Calculated properties

| compound | symmetry | system | functional | remark | workfunction [eV] |
|---|---|---|---|---|---|
| NiZn | - | thin (110)-oriented layer, ca. 8 Å thick, outermost zinc exchanged for manganese | BLYP | - | 3.93 |
| Mn3Si | Fm-3m | (110) surface, 5.9 Å film | PBEsol | doubtful | 4.93 |